Simulation summary

orthorhombic TiGe$_2$ (111) contact on stannite Ag$_2$ZnSnS$_4$ (110) by r²SCAN+rVV10 with HSE06 band edges (remark: this method failed a lab check: a barrier's change between two metals on one substrate) => electron barrier -0.02 eV, hole barrier 1.34 eV
Si (001) covered by TiSi$_2$, with segregated B by r²SCAN with HSE06 band edges (remark: this method failed its lab check) => electron barrier 0.60 eV, hole barrier 0.52 eV
monoclinic Pt$_3$Si (10$\bar{1}$) contact on hexagonal LaSeF (10$\bar{1}$0) by r²SCAN+rVV10 with HSE06 band edges (remark: this method failed a lab check: a barrier's change between two metals on one substrate) => electron barrier 1.32 eV, hole barrier 1.12 eV
Pm-3m ScRh3(100) on P42/nmc HfO2(001) by r²SCAN+rVV10 with HSE06 band edges (remark: this method failed a lab check: a barrier's change between two metals on one substrate) => electron barrier 1.27 eV, hole barrier 5.04 eV
ML GeS contacted by ZrSiTe by r²SCAN+rVV10 with HSE06 band edges (remark: this method failed a lab check: a barrier's change between two contacts, against spectra) => electron barrier 1.72 eV, hole barrier 0.679 eV
hexagonal Ti$_5$Si$_3$ (10$\bar{1}$0) contact on trigonal CdAs$_2$O$_6$ (10$\bar{1}$0) by r²SCAN+rVV10 with HSE06 band edges (remark: this method failed a lab check: a barrier's change between two metals on one substrate) => electron barrier 0.25 eV, hole barrier 3.97 eV
InAlAs$_2$ (110) covered by VNi$_2$Ga by r²SCAN with HSE06 band edges (remark: this method failed its lab check) => electron barrier 0.39 eV, hole barrier 0.97 eV
monoclinic TaAs$_2$ (20$\bar{1}$) contact on tetragonal CdSiAs$_2$ (110) by r²SCAN+rVV10 with HSE06 band edges (remark: this method failed a lab check: a barrier's change between two metals on one substrate) => electron barrier 0.69 eV, hole barrier 0.77 eV
hexagonal ZrNi$_3$ (10$\bar{1}$0) contact on tetragonal MgSiAs$_2$ (110) by r²SCAN+rVV10 with HSE06 band edges (remark: this method failed a lab check: a barrier's change between two metals on one substrate) => electron barrier 0.74 eV, hole barrier 1.02 eV
cubic Ni$_3$Ge (111) contact on hexagonal BN (0001) by r²SCAN+rVV10 with HSE06 band edges (remark: this method failed a lab check: a barrier's change between two metals on one substrate) => electron barrier 2.92 eV, hole barrier 2.59 eV
Si (111) covered by Sc$_3$Si$_5$ by r²SCAN with HSE06 band edges => electron barrier 0.17 eV, hole barrier 0.95 eV
ML SnSe$_2$ contacted by In (001) by r²SCAN+rVV10 with HSE06 band edges (remark: this method failed a lab check: a barrier's change between two contacts, against spectra) => electron barrier 0.078 eV, hole barrier 1.357 eV